First-principles data

| crystal | space group | system | functional | remark | result |
|---|---|---|---|---|---|
| hydroxylated β-Ga2O3(010) surface (5.8 terminal OH nm⁻², 5.8 bridging OH nm⁻²) | - | reaction O-InEt2* + H2O → O-InEt(OH)* + C2H6 (co-reactant's ligand exchange; following O-H* + InEt3 → O-InEt2* + C2H6; the grafted In is bonded to one O and two OH of the surface), slab model with a 1.37 nm² lateral cell | r²SCAN+rVV10 | the saddle covers only a later part of the step | q_B(reacting In, TS) 1.63 e; q_B(reacting C, TS) -0.37 e |
| Si–Si bond cleavage in SiHF2-SiH3 (a cluster model of silicon) via acid hydrolysis with aqueous H3O⁺ | - | 3 added explicit waters, c(etchant) = 1 mol/L, along the associative path | DLPNO-CCSD(T)/CBS//B3LYP-D4 plus ωB97M-V/SMD solvation | this method missed its lab check; probably too high, as the hydronium must stay beside the bond | ΔG‡(25 °C, largest rise from reactants or any earlier minimum) 164.9 kJ mol⁻¹; log10 of the per-bond transition state theory rate in s⁻¹ at 25 °C in 1 M etchant -16.1 |
| nickel disilicide | Fm-3m | Zn diffusion via vacancies, on the Si sublattice, in a pair with one Si vacancy | optB86b-vdW on r²SCAN geometries | the same calculation in r2SCAN missed its lab check; an upper bound | diffusion activation energy at constant vacancy concentration 1.39 eV |
| non-crystalline In-Ga oxide of metal composition In:Ga = 1:1 | - | O atom (of a hydroxyl; neighbours Ga at 2.12 Å (which has 4 O), In at 2.15 Å (6 O), In at 2.24 Å (6 O); H at 0.978 Å; 0.98 Å from the defect) at an O vacancy holding two H (charge +2; as one H on metal and a hydroxyl; the missing O was bonded to 2 In and 2 Ga; nearest metals Ga at 2.0 Å, In at 2.3 Å, Ga at 2.3 Å, In at 3.0 Å and In at 3.3 Å) | r2SCAN meta-GGA | not checked against measurements; a learned potential made the glass; without the cell's charged background, about 0.2 eV higher per unit of positive charge; with the core hole its sign may differ | initial-state chemical shift of the O 1s binding energy from its mean in the defect-free film 0.62 eV; initial-state chemical shift of the O 1s XPS binding energy from the same atom's defect-free value 1.47 eV |
| atomic H adsorbed on Al-terminated RuAl(100) precovered with 11.2 H per nm² | - | 1.61 nm² cell | optB88-vdW//rev-vdW-DF2 | the same calculation in rev-vdW-DF2 missed its lab check on clean surfaces | ΔE_f (vs. H2(g)) -0.27 eV |
| gaseous Ta(NEt2)3 | - | name: tris(diethylamido)tantalum | binary-encounter-Bethe (BEB) theory on G0W0 levels//ωB97X-D3(BJ) | not checked against measurements | electron-impact ionization rate constant (Maxwellian EEDF, T_e = 2 eV) 6.9e-15 m³/s; electron-impact ionization rate constant (Maxwellian EEDF, T_e = 3 eV) 2.6e-14 m³/s; electron-impact ionization rate constant (Maxwellian EEDF, T_e = 5 eV) 1.1e-13 m³/s; electron-impact ionization rate constant (Maxwellian EEDF, T_e = 10 eV) 4.2e-13 m³/s |
| non-crystalline Ga-Zn oxide of metal composition Ga:Zn = 5:1 | - | Ga atom (bonded to 4 O at 1.85 to 1.88 Å), pristine structure from quench run 6 | r²SCAN with semicore states | such values missed their lab check; a learned potential made the glass | quadrupole interaction constant C_Q of the ⁷¹Ga nucleus 15.2 MHz |
| reaction TiF4(g) + 3 SiH4(g) → TiSi2(s) + SiF4(g) + 6 H2(g) | - | - | CCSD(T) with measured sublimation enthalpies and rev-vdW-DF2's formation energy of the solid | - | reaction enthalpy at 298 K -2.70 eV |
| the reaction RhCp(CO)2* + O* → Rh(CO)2* + cyclo[CH(O)CHCHCHCH]* on Rh(211) | - | - | harmonic transition-state theory on optB88-vdW//rev-vdW-DF2 | the same calculation in rev-vdW-DF2 missed its lab check on barriers; a bond is so stretched that an adsorbate may be little more than its pieces; the barrier may be far too high, as the path may not begin at the reactant's lowest pose | log10 of the forward rate coefficient in s⁻¹ per surface site at 200 °C, for unit coverages of the reactants -6.0; log10 of the forward rate coefficient in s⁻¹ per surface site at 300 °C, for unit coverages of the reactants -2.7; log10 of the forward rate coefficient in s⁻¹ per surface site at 400 °C, for unit coverages of the reactants -0.4 |
| second transition state in the aqueous cleavage of the Si-O bond of Si(CH3)(OH)2-OSiH3 (a cluster model of a low-k organosilicate) by water (helped by acetic acid) | - | 3 further explicit waters, etchant at 1 mol/L, associative path; at this point: Si-O breaks and 2 H transfers | ωB97M-V/SMD//B3LYP-D4 | - | Si(central)–O(leaving) Wiberg index 0.38; intrinsic atomic orbital (IAO) charge on the Si center 1.79 e; intrinsic atomic orbital (IAO) charge of the departing oxygen -0.90 e |
| non-crystalline In-Ga oxide of metal composition In:Ga = 1:5 | - | O atom (bonded to 1 In and 2 Ga; 3.27 Å from the defect) at an O vacancy holding one H (charge -1; as H on metal; the missing O was bonded to 1 In and 2 Ga; nearest metals In at 1.8 Å, Ga at 2.0 Å, Ga at 2.2 Å, Ga at 3.3 Å and Ga at 3.5 Å) | r2SCAN meta-GGA | such values missed their lab check; a learned potential made the glass; metals trap two of the electrons, and in HSE06 such forms are almost never as stable as charge +1 | nuclear quadrupole coupling constant C_Q of ¹⁷O -2.71 MHz; asymmetry parameter η of the electric field gradient tensor 0.58 |
| perovskite BaZrO3 with 1 Ba replaced by Zn in a supercell of 8 formula units | - | zero-stress geometry, space group P1, pseudocubic axes labelled so that a ≤ b ≤ c | r²SCAN+rVV10 | this method missed its lab check; the cell is polar, so this may be a frozen ferroelectric's response | polar soft-mode frequency ω_SM along a 214 cm⁻¹; frequency of the b-polarised soft phonon 202 cm⁻¹; soft-mode wavenumber along c 211 cm⁻¹; relative contribution of the soft mode to the lattice dielectric constant along a 0.09; soft-mode fraction of the ionic dielectric constant along b 0.16; soft-mode fraction of the ionic dielectric tensor component ε_ion,cc 0.22 |